compound, system, theory, remark, result
"aqueous reaction Si(NHSiH₃)₂(NH₂)-NH₂ + OH⁻ (Si–N scission, SiN_x cluster model)", "explicit solvation by 3 further H2O, 1 mol dm⁻³ etchant, by an associative mechanism", ωB97M-V/SMD//B3LYP-D4, this method missed its lab check, "electronic energy of the reactant complex relative to the isolated reactants -36.7 kJ/mol; ΔE‡_el (separated reactants → TS1, Si-O bond formation) -10.7 kJ/mol; electronic energy of adduct IM1 with respect to the separated reactants -50.9 kJ/mol; second-step (H transfer) transition-state electronic energy relative to the reactants at infinite separation -39.7 kJ/mol; INT2 (adduct) electronic energy relative to infinitely separated reactants -64.9 kJ/mol; electronic energy of TS3 (Si-N bond cleavage) relative to the separated reactants -62.6 kJ/mol"
"threefold-coordinated Ga with a dangling bond, bonded to two As and one O, near the interface of Al₂O₃ on the Ga-terminated GaAs(001) surface", "0.5 Å into the GaAs from interface 2, the lower cation-terminated (001) face of GaAs against Al2O3, total charge 0, reaction: Ga• + HF → Ga-F + H", LC-ωPBE, "one path at one site in one model; the released atom ends up bonded, not free; not checked against measurements", "IS energy referenced to the separated reactants, neutral dangling bond and gas-phase HF 0.19 eV; energy at the top of the minimum-energy path relative to the unreacted neutral dangling bond and isolated HF 0.31 eV; energy change from the isolated neutral dangling bond and gaseous HF to the final state -0.88 eV; reaction energy from isolated reactants to isolated products 0.22 eV"
non-crystalline SiO₂ with 4.1 surface OH groups per square nanometer, "MoO2Cl2 adsorbed on a full inhibitor layer of CF3COOH (bound by CF3COOH + OH* → C2O2F3* + H2O; 3.4 per nm²), A = 1.45 nm² per cell", ωB97M-V//r²SCAN+rVV10, not checked against measurements; one patch of a glass that a learned potential made; the slab has a lower form, E_ads of the molecule (negative = bound) -0.48 eV
gas-phase reaction SiF4 + H2O → SiF3(OH) + HF, -, transition-state theory on ωB97M-V//PBE0-D3(BJ), not checked against measurements; the barrier from the reactants' complex may be much higher, log10 of the reaction frequency per molecule (s⁻¹) in 100 Pa of co-reactant at 200 °C -7.3; log10 of the reaction frequency per molecule (s⁻¹) in 100 Pa of co-reactant at 300 °C -5.4; log10 of the reaction frequency per molecule (s⁻¹) in 100 Pa of co-reactant at 400 °C -4.1
Si₃Ge (space group P-4m2) with 12.5% of the Ge atoms replaced by Ga (1.5×10²¹ cm⁻³), "ordered alloy, neutral dopants in a periodic supercell, undoped r2SCAN lattice parameters, without SOC", TASK on r²SCAN geometries, the same calculation in HSE06 missed its lab check, "computed shift in band-gap energy when the undoped host is given as many holes, balanced by a uniform negative background charge 0.034 eV; m*_opt (undoped host + jellium, same hole concentration) 0.345 m0; unscreened intraband plasma energy ħω_p of the undoped host cell charged with an equal number of holes in jellium 2.45 eV"
interstitial hydrogen in low-density amorphous InGaZnO₄ (5.53 g/cm³), "168-atom cell, configuration 7", r2SCAN meta-GGA, "a learned potential made the glass; the activation energy is too high, to judge by measurements", "Em (long-range, from the deepest site), q = +1 1.24 eV"
the aqueous cleavage of the Si-O bond of Si(OH)3-OSi(OH)3 (a cluster model of SiO2) by H3PO4 with H3O⁺, "3 further explicit waters, etchant at 1 mol/L, its parts already together, associative path", LC-ωPBE-D3(BJ)/SMD//B3LYP-D4, this method missed its lab check, "Gibbs free energy barrier at 25 °C (largest rise from the reactants or any preceding minimum) 59.4 kJ/mol; log10 k (Eyring, per bond, k in s⁻¹, 25 °C, 1 M preassociated etchant) 2.4"
fluorite CaF₂, "Hᵢ, most stable configuration on the diffusion path", r2SCAN meta-GGA, a rival form or path lies close; not checked against measurements, "elastic dipole P at charge -1, Fermi level at the valence band maximum, with Pij = P δij (positive for expansion of the host) 4.4 eV"